caesium tetrafluorobromate (Immm, No. 71) was studied in r2SCAN+rVV10, where its bulk modulus B equals 24 GPa.